In3S4 [C2/m], (201) surface
functional: r²SCAN
work function: 4.09 eV

Sr7Ge5N4 [P21/m], (20-1) surface
functional: r2SCAN+rVV10
work function: 2.75 eV

nevskite (bismuth monoselenide), (0001) slab
functional: r2SCAN+rVV10
work function: 4.90 eV

TlTe [Fm-3m], (100) surface
functional: r2SCAN+rVV10
work function: 5.05 eV

Ca3ReN3(001) slab [Cmcm]
functional: r²SCAN
work function: 2.81 eV

Ta3Os(321) slab [Pm-3n]
functional: r²SCAN
work function: 3.98 eV

RbNb3Se3(10-2) slab [P21/m]
functional: r²SCAN
work function: 3.74 eV

Ta2VMn3(10-10) slab [P-3m1], no spin
functional: r²SCAN
work function: 4.20 eV